With WC, we obtain for tetragonal Cs2NiCl5 (space group No. 107) a max. atomic spin moment ms of 0.649 Bohr magnetons. Calculations on YSc2Hf3C3N3 (space group Cm) with HSE06 yield an average DOS within approximately ±0.4 eV of the Fermi level of 0.062 states/eV per atom. Calculations on a substitutional germanium impurity at the vanadium site in orthorhombic TaVO5 (space group No. 62) (1 out of 4) with r²SCAN yield an a of 11.89 Å, a lattice constant b of 5.547 Å, a lattice parameter c of 6.973 Å, an average distance from the impurity site to the 4 nearest atoms of 1.729 Å and a relative variation of the volume per atom of -0.121 %. Calculations on the (001) surface of ZrF4 (space group P21/c) (15.3 Å film) with sX-LDA yield an ionization energy of 12.4 eV. Calculations on a rhombohedral Hf2NbMoC4(11-20) slab (space group No. 160) (6.4 Å slab) with AM05 (remark: doubtful: it includes the strain energy of another functional's geometry) yield a surface formation energy of 3.3 J m-2. Calculations on tetragonal AuGaTe2 (space group No. 122) with r²SCAN yield an a of 6.254 Å, a lattice parameter c of 12.28 Å, a theoretical density of 7.218 g/cc, a mean nearest-neighbor separation of 2.675 Å and a mean Au–neighbor distance (4 nearest neighbors) of 2.727 Å. Calculations on a hexagonal YSeF(11-20) slab (space group No. 194) (3.9 Å slab) with HISS yield an E_vac − E_CBM of 4.6 eV. Calculations on trigonal LaYCN2O2 (space group No. 156) with revM06 yield a calculated widest band gap in the vicinity of the Fermi level of 6.341 eV and a calculated energy gap between occupied and unoccupied states of 6.341 eV. Calculations on RhZnSn (space group F-43m) with HISS yield an average DOS within approximately ±0.2 eV of the Fermi level of 0.390 states/eV per atom and a Fermi velocity averaged over the Fermi surface of 11.03 10⁵ m/s. With GAM, we obtain for hexagonal Ba2CuZn (space group No. 194) an average DOS within approximately ±0.4 eV of the Fermi level of 0.871 states/eV per atom. Calculations on a two-dimensional (2D) nanosheet of orthorhombic AgHS (space group No. 39) (thickness of 4 layers) with LDA yield an E_vac − E_CBM of 3.8 eV. Calculations on a trigonal Zr2NbCN2(10-10) slab (space group No. 164) (11.1 Å slab) with SOGGA yield a work function Φ of 3.3 eV. Calculations on cubic SrCu7O12 (space group No. 204) with r²SCAN yield an a of 7.254 Å. Calculations on monoclinic As4Se3SBr4 (space group No. 8) with HSE06+D3 yield a theoretical density of 4.446 g/cc, a mean nearest-neighbor separation of 2.474 Å, an a of 12.79 Å, a lattice constant b of 7.617 Å, a lattice parameter c of 9.295 Å and a β (conventional cell) of 132.9 deg. Calculations on tetragonal Nb2VSi2 (space group No. 127) with HSE06 yield an average DOS within approximately ±0.2 eV of the Fermi level of 0.461 states/eV per atom. Calculations on a substitutional sulfur impurity at the phosphorus site in tetragonal CaFeIrP2 (space group No. 119) (1 out of 10) with PBEsol (remark: doubtful: it relaxed to a cell whose proportions differ from the given one's by over 8%) yield a ΔE_sub of 0.9 eV.